With HSE, we obtain for MgCuP(10-10) [#189] (10.9 Å thick) (remark: doubtful) a theoretical smallest direct gap of 0.325 eV.

Calculations on the (100) surface of Ba2InO3F [P4/nmm] (8.3 Å film) with optPBE-vdW yield a theoretical smallest direct gap of 1.778 eV.